crystal  symmetry  system  theory  remark  result
zinc-blende GaAs  -  complex formed by a B-on-Ga substitution and the As vacancy, spin-polarized, total moment 0 μB at charge state +1 and 1 μB at charge state 0, not the lowest-energy structure but a metastable one at charge state 0  HISS + one-dimensional multiphonon theory with HSE06 coupling  from an extrapolated curve; other routes probably dominate; such values missed their lab check badly, and real capture can be far faster  direct nonradiative multiphonon hole capture cross section at T = 300 K, initial charge state 0 4.4e-23 cm²
a-InZnO (In:Zn = 1:5)  -  Zn atom (bonded to 4 O at 1.92 to 2.07 Å), pristine structure from quench run 4  HSE06 on r2SCAN geometries  such values missed their lab check; a learned potential made the glass  ⁶⁷Zn quadrupolar coupling constant C_Q 16.8 MHz
α-GaN  -  complex formed by a Ca-on-Ga substitution and a F-on-N substitution, charge 0, spin 1/2, about C1 symmetry, nucleus: F with 2 Ga at 1.96 to 1.98 Å and 1 Ca at 2.18 Å, part of the defect, 2.65 Å from the atom with the most spin  HSE06 hybrid DFT  this charge is never the stable one; in a test radical the isotropic part was over 25% off the all-electron value  ¹⁹F isotropic hfc constant 837 MHz; axial component b of the fluorine-19 hyperfine interaction (A∥ = a_iso + 2b) 80.2 MHz
hexagonal Ti2AlN  #194  Sn interstitial migration  r2SCAN meta-GGA  -  μ(Sn) at the transition state 0 μB; V_rel (saddle point) 19.1 Å^3; shortest Sn–Al separation in the transition-state geometry 2.51 Å; shortest Sn–Ti separation in the transition-state geometry 2.64 Å
Cl-terminated Si0.5Ge0.5(100)-(2×1) with one Cl per dimer atom  -  etch step H(g) → H (on the site's neighbour Si), with none of the surface's bonds parted (the first reaction of H• near the Si-Si back bond of (*Si)2SiCl2; once the site has reacted with 1 Cl2), near the site: one Si that starts bonded to Si at 2.33, Si at 2.35, Si at 2.35 and Ge at 2.41 Å, 1.22 nm² cell  HSE06-D3(BJ)//r2SCAN+rVV10  includes the strain of a crowded layer; its k-points omit Γ, so the gap may be too wide; one random arrangement of the alloy  computed initial thin-slab band gap including surface states 1.84 eV; energy of the highest occupied state of the initial slab, referenced to vacuum -6.56 eV; vacuum-referenced lowest unoccupied eigenvalue of the slab prior to the step -4.72 eV; computed HOMO–LUMO gap of the thin slab with the reaction products adsorbed, including surface states 0.83 eV
Al(110) slab, initially bare, with I surface coverage of 6.7 atoms per square nanometre  -  cell area 0.90 nm²  rev-vdW-DF2//r2SCAN+rVV10  r2SCAN+rVV10 missed its lab check on level shifts  ΔΦ relative to the unmodified surface 0.54 eV
hexagonal La2O3  P-3m1  Sn on La's site, charge -2, spin 1/2, about C1 symmetry  PBEsol on HSE06 geometries  this charge is never the stable one  summed spin population Σρ(La) 0.24 electrons; summed spin population Σρ(O) 0.41 electrons; summed spin population Σρ(Sn) 0.35 electrons
HF-mediated Si–N bond breaking with H3O⁺ participation in the Si(NHSiH3)2(NH2)-NH2 cluster model of SiN_x in aqueous media  -  extra explicit H2O: 3, etchant: 1 mol/L, preassociated, mechanism: associative  ωB97M-V/C-PCM//B3LYP-D4  this method missed its lab check; rough, as its top isn't a saddle; ωB97M-V's Si-N barriers are far below those from measured etch rates  Δ‡G at 25 °C (greatest increase from the reactants or any preceding local minimum) 27.5 kJ/mol; base-10 logarithm of the per-bond Eyring rate in s⁻¹ at 25 °C and a pre-associated etchant concentration of 1 mol L⁻¹ 8.0
Ru(10-10) with 1.1 Cl/nm² on the terrace  -  etch step *RuCl + *Cl → RuCl2(g) (the Ru is an adatom, and takes Cl from the terrace), cell area 0.92 nm²  r2SCAN+rVV10  r2SCAN+rVV10's magnetism here may be an artefact; the saddle may be that of another motion  ZPE correction to the activation energy -0.01 eV
a-Ti45N30O25  -  prepared by the melt-quenching technique  LDA on PBEsol geometries  a learned potential made the glass  density of states at the Fermi energy N(EF) 0.44 states/(eV atom)
zircon (ZrSiO4)  -  Pd interstitial  DD-RSH-CAM  a lower state may be missing; less sure for a partly filled d or f shell; this method missed its lab check  transition level (4+/3+) above Ev 1.36 eV; transition level (4+/3+) below Ec 6.63 eV; triple donor level (3+/2+) above Ev 2.00 eV; triple donor level (3+/2+) below Ec 6.00 eV; double donor level (2+/+) above Ev 3.26 eV; double donor level (2+/+) below Ec 4.73 eV
OH-terminated α-cristobalite SiO2(101) with 4.9 single Si-OH groups per nm²  -  band of the symmetric C-H stretch of CH3 bonded to Al (one mode per cell) at the reacting site after the step O-SiMe3* + AlMe2(OiPr) → O-AlMe(OiPr)* + SiMe4 (earlier: SiMe3(NMe2) binds at O-H and loses NMe2 as HNMe2), simulation cell of 1.6 nm²  DFT (PBEsol)  not checked against measurements; the product may have lower forms  out-of-plane IR intensity per cell 1.6 km/mol